Si DB with Si_2O backbonding near the Al2O3/Si(001) interface (0.6 Å into the Si from interface 2, the lower (001) face of Si against Al2O3, total charge 0, reaction: Si-H + HF → Si-F + H2) was studied in r2SCAN + transition-state theory with a kT/h prefactor (remark: one path at one site in one model; r2SCAN's zero-point terms may not suit the hybrids; not checked against measurements), where its log10 of the zero-point-energy-corrected forward reaction frequency in Hz (s⁻¹) at 125 °C equals 7.3, its log10 of the zero-point-energy-corrected forward reaction frequency in Hz (s⁻¹) at 400 °C equals 9.8, its log10 k_r (s⁻¹, ZPE-corrected, T = 125 °C) equals -9.1 and its log10 k_r (s⁻¹, ZPE-corrected, T = 400 °C) equals 0.1. a C dangling bond (backed by three Si) near the interface of SiO2 on the polar faces of 4H-SiC (model 3) (0.7 Å into the 4H-SiC from interface 2, the C face, (000-1), of 4H-SiC against SiO2, total charge 0, reaction: C• + H2 → C-H + H) was studied in RPBE + transition-state theory with a kT/h prefactor (remark: one path at one site in one model; the same calculation in HSE06 missed its lab check), where its log10 of the zero-point-energy-corrected forward reaction frequency in Hz (s⁻¹) at 125 °C equals 10.7. Within RPBE + transition-state theory with a kT/h prefactor, a near-interface Hf-O bond (regular, non-defective) in the HfO2/Si(001) stack (1.7 Å into the amorphous HfO2 from interface 1, the upper (001) face of Si against HfO2, total charge 0, reaction: among the atoms of Hf-O + H2O, a step that breaks Si-O, Hf-O and O-H and forms Si-O, Si-O and O-H) (remark: one path at one site in one model; a more direct path may be much lower; more than one step, with one saddle converged; not checked against measurements) is found to have a log10 of the zero-point-energy-corrected forward reaction frequency in Hz (s⁻¹) at 125 °C of -5.4 and a log10 of the zero-point-energy-corrected forward reaction frequency in Hz (s⁻¹) at 400 °C of 2.3. Within r2SCAN + transition-state theory with a kT/h prefactor, a Ge3≡Ge• dangling bond near the GeO2/Ge(001) interface (0.9 Å into the Ge from interface 1, total charge 0, reaction: Ge-F + H2O → Ge-OH + HF) (remark: one path at one site in one model; HSE06 and r2SCAN have different tops; not checked against measurements) is found to have a log10 of the zero-point-energy-corrected forward reaction frequency in Hz (s⁻¹) at 125 °C of 1.4, a log10 of the zero-point-energy-corrected forward reaction frequency in Hz (s⁻¹) at 400 °C of 6.4, a log10 k_r (s⁻¹, ZPE-corrected, T = 125 °C) of 3.8 and a log10 k_r (s⁻¹, ZPE-corrected, T = 400 °C) of 7.7.